Calculated properties

| compound | symmetry | case | functional | remark | result |
|---|---|---|---|---|---|
| Hg5O4Cl2 | Ibam | - | TM | - | calculated widest gap near the Fermi level 0.393 eV; calculated gap between filled and empty levels 0.393 eV |
| ZnMnCr₂F₈(100) slab | C2/m, No. 12 | 3.4 Å film | DFT-r2SCAN | not the ground state | work function 4.43 eV |
| Ti₃HfP₂(100) slab | I4mm, No. 107 | 3.6 Å film | SCAN+rVV10 | - | work function 3.72 eV |
| Fe₂Y₃B₂N₃ | I4/mmm, No. 139 | neutral boron vacancy, 50-atom cell | DFT-PBEsol | - | density of states within about 0.4 eV of the Fermi level 0.303 states/eV per atom; spin polarisation near the Fermi level -15.94 %; net spin moment of the cell 12.32 μB; largest spin moment on one atom 1.554 μB |
| LuO₂(010) slab | C2/m, No. 12 | 3.6 Å film | DFT-HSE06 | - | calculated smallest direct gap 4.074 eV |
| Ti₂TaO₆(112̄0) slab | P3̄1m, No. 162 | 7.4 Å film | HSE12s | doubtful: the run may have ended in a false, metastable or unconverged electronic or spin state | calculated band gap 0.00 eV |
| RhTaBaO₆ | P312, No. 149 | - | SevenNet-0+D3(BJ) (machine-learned potential) | - | elastic constant C44 26.75 GPa; Poisson's ratio (Hill average) 0.363 |
| RuTaLiSi | F4̄3m, No. 216 | - | DFT-r2SCAN | - | lattice constant a 6.008 Å; density 9.709 g/cm³; mean distance to the nearest neighbour 2.602 Å; shortest distance between two atoms 2.602 Å |
| Cu₄Ag₅ | P3̄m1, No. 164 | - | DFT-HSE06 | - | calculated band gap 0.00 eV |
| Al₃In₃P₄As₂ | P3m1, No. 156 | neutral indium vacancy (site 1 of 3), 36-atom cell, from the pure elements | r2SCAN+D3(BJ) | doubtful: it includes the strain energy of another functional's geometry | formation energy 4.78 eV |
| TaZr₂Ge₂(100) slab | P4/mbm, No. 127 | 10.4 Å film | DFT-HSE06 | - | calculated band gap 0.00 eV |
| MnSrBa₂O₆ | Fm3̄m, No. 225 | - | DFT-r2SCAN | - | calculated band gap 0.00 eV |
| GaNiFeMn(110) slab | F4̄3m, No. 216 | 8.0 Å film | DFT-r2SCAN | - | net magnetic moment 1.45 μB per atom |
| ThNa₂As₂ | P3̄m1, No. 164 | - | DFT-PBEsol | - | volume 25.8 Å³ per atom |
| Al₆CoLa | P4/mmm, No. 123 | germanium-on-aluminum substitution (5-fold site), 1 in 24 | r2SCAN+SOC | - | substitution energy -0.70 eV |
| MgZn7S5Te3 | Cm | Al substituting for Zn (site 4 of 7), 1 in 14 | r2SCAN+SOC | - | substitution energy 1.08 eV |